First-principles data

Q: What does HSE06 give for Bi$_{2}$AgSe$_{3}$Cl in P2$_{1}$/m, no. 11 (remark: doubtful: it includes the strain energy of another functional's geometry)?
A: The heat of formation is -0.5 eV per atom.

Task: estimate the SevenNet-l3i5 (machine-learned potential) result for Co$_{2}$Ge in Pnma, no. 62.
Answer: heat of formation -0.2 eV per atom

Task: estimate the HSE06 result for TiRb$_{2}$Cl$_{4}$Br$_{2}$ in I4/mmm, no. 139.
Answer: heat of formation -1.9 eV per atom

Task: estimate the r2SCAN+rVV10 result for Y$_{5}$CS$_{5}$ in C2/m, no. 12 (remark: doubtful: it includes the strain energy of another functional's geometry).
Answer: heat of formation -2.2 eV per atom

Task: estimate the TM result for an isolated sheet of OsLi$_{2}$Cl$_{6}$ in R$\bar{3}$, no. 148 (1-layer-thick film) (remark: doubtful: it includes the strain energy of another functional's geometry).
Answer: heat of formation -1.1 eV per atom

Q: What does mBEEF give for RhLiK$_{2}$H$_{6}$ in Fm$\bar{3}$m, no. 225?
A: The heat of formation is -0.4 eV per atom.

Q: What does GGA-PBEsol give for AlCu$_{3}$Ni in R3m, no. 160?
A: The heat of formation is 0.0 eV per atom.

Task: estimate the MACE-MPA-0 (machine-learned potential) result for Ca$_{4}$K$_{4}$AsP$_{3}$ in I4mm, no. 107.
Answer: heat of formation -0.8 eV per atom

Task: estimate the GGA-PBEsol result for NiWSi in Pnma, no. 62.
Answer: heat of formation -0.4 eV per atom

Q: What does r²SCAN give for Co$_{12}$W$_{2}$NbTa in Fmm2, no. 42 (remark: doubtful)?
A: The heat of formation is 0.0 eV per atom.

Task: estimate the LDA result for Al$_{2}$GaP$_{3}$ in Cmc2$_{1}$, no. 36 (remark: doubtful: it includes the strain energy of another functional's geometry).
Answer: heat of formation -0.5 eV per atom

Task: estimate the PET-OMAD-S (machine-learned potential) result for ordered AlGaSe0.25S0.25Te2.5 in P1.
Answer: heat of formation -0.4 eV per atom